Calculated properties

[DFT-LDA] HgZnSSe (R3m), +1.5% biaxial strain in the (0001) plane: lowest zone-centre optic mode frequency (negative when imaginary) = 33.87 cm^-1
[vdW-DF2] Cu2HgSe4Si (No. 121): lowest zone-centre optic mode frequency (negative when imaginary) = 32.98 cm^-1
[GGA-PBEsol] CsHMoN2O9 (No. 14): lowest zone-centre optic mode frequency (negative when imaginary) = 14.02 cm^-1, one-third of the trace of the high-frequency dielectric tensor = 2.441, long-wavelength refractive index n_∞ averaged over polarisation directions = 1.562
[GGA-PBEsol] antifluorite Mg2Ge (Fm-3m): lowest zone-centre optic mode frequency (negative when imaginary) = 217.4 cm^-1
[GGA-PBEsol] tetragonal FOY, lattice parameters set to PuOF values: lowest zone-centre optic mode frequency (negative when imaginary) = 33.03 cm^-1
[GFN1-xTB (tight binding)] Al2AsP (No. 166): lowest zone-centre optic mode frequency (negative when imaginary) = 25.06 cm^-1
[PET-MAD-S 1.6+D3(BJ) (machine-learned potential)] C3H12GaN (R3m): lowest zone-centre optic mode frequency (negative when imaginary) = -72.53 cm^-1
[EAM (force field)] Ag2AuCu5 (No. 38): lowest zone-centre optic mode frequency (negative when imaginary) = 61.24 cm^-1
[GGA-PBEsol] In2B2P3As (P3m1) (remark: doubtful: it relaxed to a cell whose proportions differ from the given one's by over 8%): lowest zone-centre optic mode frequency (negative when imaginary) = -33.23 cm^-1
[PET-MAD-S 1.6 (machine-learned potential)] H6TiZn (No. 225): lowest zone-centre optic mode frequency (negative when imaginary) = -260.6 cm^-1
[EAM (force field)] Fe2Ni5Pd5 (No. 25), Pmm2 site ordering, fraction of unlike pairs = 67%: lowest zone-centre optic mode frequency (negative when imaginary) = 77.13 cm^-1
[PET-OMat-S (machine-learned potential)] Co3Zn (No. 166): lowest zone-centre optic mode frequency (negative when imaginary) = 89.00 cm^-1
[PET-OMat-S (machine-learned potential)] CoHf3NiSi4 (No. 8): lowest zone-centre optic mode frequency (negative when imaginary) = 83.86 cm^-1
[SevenNet-l3i5 (machine-learned potential)] Ge2NbW2 (No. 127): lowest zone-centre optic mode frequency (negative when imaginary) = 65.99 cm^-1
[GGA-PBEsol] CoLa6Sn2 (No. 189): lowest zone-centre optic mode frequency (negative when imaginary) = 38.05 cm^-1
[r2SCAN+D3(BJ)] C3H5N5 (No. 14), external pressure of 2 GPa: lowest zone-centre optic mode frequency (negative when imaginary) = 42.43 cm^-1
[GGA-PBEsol] AgSe2Y (No. 12): lowest zone-centre optic mode frequency (negative when imaginary) = 54.09 cm^-1, one-third of the trace of the high-frequency dielectric tensor = 8.682, long-wavelength refractive index n_∞ averaged over polarisation directions = 2.947
[SevenNet-0 (machine-learned potential)] Co5Hf6Mo (No. 71): lowest zone-centre optic mode frequency (negative when imaginary) = -52.80 cm^-1
[MACE-MPA-0 (machine-learned potential)] AlB2 (P6/mmm): lowest zone-centre optic mode frequency (negative when imaginary) = 245.0 cm^-1
[SevenNet-0 (machine-learned potential)] AgCuHf2K2O6 (No. 38): lowest zone-centre optic mode frequency (negative when imaginary) = 49.05 cm^-1
[PET-OMat-S (machine-learned potential)] Co4CdIn3 (P4/mmm): lowest zone-centre optic mode frequency (negative when imaginary) = 71.28 cm^-1
[GGA-PBEsol] InPd3Y2 (No. 123): lowest zone-centre optic mode frequency (negative when imaginary) = 63.00 cm^-1
[PET-OMat-S (machine-learned potential)] LuCoC2 (P4/nmm): lowest zone-centre optic mode frequency (negative when imaginary) = 101.9 cm^-1
[HSE] Cu3Ga8Ir (No. 221): lowest zone-centre optic mode frequency (negative when imaginary) = 83.59 cm^-1
[MACE-MPA-0 (machine-learned potential)] Zr2NiPd (Pmc21): lowest zone-centre optic mode frequency (negative when imaginary) = 79.93 cm^-1
[GGA-PBEsol] AgAlTe2 (Pna21): lowest zone-centre optic mode frequency (negative when imaginary) = 29.98 cm^-1
[GGA-PBEsol] Ni4PtTi5 (No. 123): lowest zone-centre optic mode frequency (negative when imaginary) = 48.33 cm^-1
[PET-OMat-S (machine-learned potential)] Sc2InSe (P63/mmc): lowest zone-centre optic mode frequency (negative when imaginary) = 54.12 cm^-1
[PET-OMAD-S (machine-learned potential)] Sc2In2C (R-3m): lowest zone-centre optic mode frequency (negative when imaginary) = 21.71 cm^-1
[GGA-PBEsol] Rb2CaHgF6 (Fm-3m): lowest zone-centre optic mode frequency (negative when imaginary) = -74.42 cm^-1, one-third of the trace of the high-frequency dielectric tensor = 2.421, long-wavelength refractive index n_∞ averaged over polarisation directions = 1.556, birefringence n_∥ − n_⊥ relative to the optic axis = 0.000
[PET-OMat-S (machine-learned potential)] In9Ni5Pd (No. 157): lowest zone-centre optic mode frequency (negative when imaginary) = 42.14 cm^-1
[GGA-PBEsol] Nb4FeCu3 (P4/mmm): lowest zone-centre optic mode frequency (negative when imaginary) = 69.49 cm^-1